Calculated properties

## pristine α-Al<sub>2</sub>O<sub>3</sub>(0001), surface Al atom (bonded to 3 O, and to Cl of the adsorbate; 0.4 Å above the adsorbate-free surface's top heavy atom; one of 3 alike) beside the adsorbed product of the step MoCl5 → MoCl4* + Cl*, adsorbate coverage of 0.73 per nm²
r2SCAN ΔSCF on r2SCAN+rVV10 geometries results
remark: its lab check passed, but had no case like this; the product may have lower forms
core-level Al 2p3/2 binding-energy shift (relative to the substrate's own line): 0.30 eV
initial-state part of the Al 2p3/2 shift (relative to the substrate's own line): 0.13 eV
final-state (screening) part of the Al 2p3/2 shift (relative to the substrate's own line): 0.17 eV